| formula | symmetry | theory | net spin moment [μ_B/atom] |
|---|---|---|---|
| Ba2CuZnO4 | P4/mmm, #123 | r2SCAN meta-GGA | 0.0 |